Computed values

NaGa2Hf2N5 (P63mc), element: Ga | r²SCAN-L | mean shielding of ⁷¹Ga 1432 ppm | spread of ⁷¹Ga's shielding between its sites 79 ppm